{"formula": "ScOF", "sg": "Pnma, #62", "case": "S at the O position (S_O), site fraction 1/16", "xc": "AM05", "remark": "doubtful: it includes the strain energy of another functional's geometry", "substitution energy E_sub [eV]": 4.71}
{"formula": "SnAgAu2", "sg": "P4/mmm, #123", "case": "Pt at the Ag position (Pt_Ag), site fraction 1/8", "xc": "hybrid DFT (HSE06)", "substitution energy E_sub [eV]": -0.32}
{"formula": "V3Cr2", "sg": "I4/mmm", "case": "W substituting for Cr, 1 in 10", "xc": "DFT (r2SCAN)", "substitution energy E_sub [eV]": 0.03}
{"formula": "zinc-blende SiGe", "case": "H at the Ge position (H_Ge), site fraction 1/27", "xc": "DFT (r2SCAN)", "remark": "doubtful", "substitution energy E_sub [eV]": 2.95}
{"formula": "Au2Cu13", "sg": "P-1", "case": "Pd substituting for Au, 1 in 4", "xc": "r²SCAN+SOC", "remark": "doubtful: it includes the strain energy of another functional's geometry", "substitution energy E_sub [eV]": -0.28}
{"formula": "MnMg3O4", "sg": "Cmmm, #65", "case": "Al at the Mn position (Al_Mn), site fraction 1/8", "xc": "DFT (r2SCAN)", "substitution energy E_sub [eV]": 0.29}
{"formula": "Ba2FeNbO6", "sg": "Fm-3m", "case": "Sn substituting for Nb, 1 in 4", "xc": "DFT (r2SCAN)", "remark": "not the ground state", "substitution energy E_sub [eV]": 5.77}
{"formula": "NiAs-type TiSe", "case": "Ir at the Ti position (Ir_Ti), site fraction 1/18", "xc": "DFT (r2SCAN)", "remark": "doubtful: the cells may differ in a second way, such as a distortion that only some of them made, so their differences needn't come from the stated change", "substitution energy E_sub [eV]": 3.08}
{"formula": "Bi2Sb2S3Se3", "case": "Si substituting for Sb (6-fold site) in a sheet, 1 in 12", "xc": "DFT (LDA)", "remark": "doubtful: it includes the strain energy of another functional's geometry", "substitution energy E_sub [eV]": -0.48}
{"formula": "rhombohedral Sb2Te3", "sg": "R-3m, #166", "case": "Mn at the Sb position (Mn_Sb), site fraction 1/14", "xc": "SevenNet-l3i5 (machine-learned potential)", "remark": "doubtful: it includes the strain energy of another functional's geometry", "substitution energy E_sub [eV]": 0.13}
{"formula": "UCdO4", "sg": "R-3m", "case": "Tl substituting for Cd, 1 in 4", "xc": "DFT-PBEsol", "substitution energy E_sub [eV]": 1.52}
{"formula": "VMoW2S8", "sg": "Imm2, #44", "case": "As at the S position (As_S) (site 3 of 4), site fraction 1/16", "xc": "rVV10", "substitution energy E_sub [eV]": 2.18}
{"formula": "Co3FeSc4", "sg": "I4/mmm, #139", "case": "Rh at the Co position (Rh_Co) (site 1 of 2), site fraction 1/12", "xc": "hybrid DFT (HSE06)", "substitution energy E_sub [eV]": -2.00}
{"formula": "zircon-type VLuO4", "sg": "I4_1/amd, #141", "case": "W at the Lu position (W_Lu), site fraction 1/6", "xc": "DFT-PBEsol", "remark": "doubtful", "substitution energy E_sub [eV]": 7.44}
{"formula": "Sr2RuZnO6", "sg": "C2/m", "case": "Na substituting for Sr, 1 in 8", "xc": "SevenNet-l3i5 (machine-learned potential)", "substitution energy E_sub [eV]": 3.94}
{"formula": "CuPd6Nb", "sg": "P4/mmm, #123", "case": "Co at the Cu position (Co_Cu), site fraction 1/4", "xc": "DFT-PBEsol", "substitution energy E_sub [eV]": 0.70}
{"formula": "ZnBeGe2N4", "sg": "I-4, #82", "case": "Sn at the Ge position (Sn_Ge) (site 2 of 2), site fraction 1/10", "xc": "DFT (r2SCAN)", "substitution energy E_sub [eV]": 1.15}
{"formula": "Pt2ZrS3Se3", "sg": "P3m1, #156", "case": "Cl at the Se position (Cl_Se) (site 2 of 3), site fraction 1/12", "xc": "PET-OMat-S+D3(BJ) (machine-learned potential)", "substitution energy E_sub [eV]": 0.30}
{"formula": "ScRa2SbO6", "sg": "Fm-3m, #225", "case": "Mg at the Sc position (Mg_Sc), site fraction 1/4", "xc": "DFT (LDA)", "substitution energy E_sub [eV]": 4.67}
{"formula": "Cd4Zn3S4Se3", "sg": "R3m", "case": "N substituting for S (site 3 of 4), 1 in 12", "xc": "DFT-PBEsol", "remark": "doubtful: it relaxed to a cell whose proportions differ from the given one's by over 8%", "substitution energy E_sub [eV]": 3.29}
{"formula": "chalcopyrite InAgSe2", "case": "Si at the Ag position (Si_Ag), site fraction 1/10", "xc": "AM05", "remark": "doubtful: it includes the strain energy of another functional's geometry", "substitution energy E_sub [eV]": 2.10}
{"formula": "Zn5Zr4Hf", "sg": "P4/mmm, #123", "case": "Ti at the Hf position (Ti_Hf), site fraction 1/4", "xc": "PET-MAD-S 1.6+D3(BJ) (machine-learned potential)", "substitution energy E_sub [eV]": 0.12}
{"formula": "NbZr2Hf2S10", "sg": "P3m1, #156", "case": "I at the S position (I_S) (site 4 of 10), site fraction 1/30", "xc": "DFT (r2SCAN)", "remark": "doubtful: it includes the strain energy of another functional's geometry", "substitution energy E_sub [eV]": 0.81}
{"formula": "α′-Ag3In", "sg": "Pm-3m", "case": "Lu substituting for Ag, 1 in 24", "xc": "BLYP", "remark": "doubtful: it includes the strain energy of another functional's geometry", "substitution energy E_sub [eV]": -1.11}